First-principles data

## a-InGaZnO4 (cooling rate 3 K/ps), O atom (bonded to 2 In and 1 Ga; 2.74 Å from the defect) at an O vacancy holding one H (charge +1; as H on metal; the missing O was bonded to 2 In and 2 Zn; nearest metals Zn at 1.9 Å, In at 2.0 Å, Zn at 2.3 Å, In at 2.4 Å and Ga at 3.4 Å)
r2SCAN meta-GGA results
remark: such values missed their lab check; a learned potential made the glass; the sign means little, as η is near 1
¹⁷O quadrupolar coupling constant C_Q: 3.33 MHz
η_Q: 0.94

## RuSi (Pm-3m), dissolved Pt, rich limits set by the pure elements or spontaneous vacancies, ignoring other compounds
RPBE on r2SCAN geometries results
remark: the same calculation in r2SCAN missed its lab check; may not be converged with the cell's size; this route is in doubt
activation energy for Ru-vacancy-mediated diffusion at equilibrium under Ru-rich conditions, referenced to the most stable site: 4.42 eV
activation energy for Ru-vacancy-mediated diffusion at equilibrium under Si-rich conditions, referenced to the most stable site: 3.95 eV